Simulation summary

rhombohedral Co6 Fe2 Ni1 Y3 in R3̄m, rhombohedral by r2SCAN meta-GGA => net moment 1.1 μB per atom